r2SCAN with spin–orbit coupling predicts that MgTa2S4 (No. 44) has a hole-band spin splitting of 0.00 meV and a conduction-electron spin splitting of 88 meV.
r2SCAN with spin–orbit coupling gives CsLiInBr3 (No. 11) a hole-band spin splitting of 0.00 meV, a valence-band spin-splitting constant of 0.00 eV Å, a conduction-electron spin splitting of 0.00 meV and a SOC-induced spin-splitting parameter α (conduction band) of 0.00 eV Å.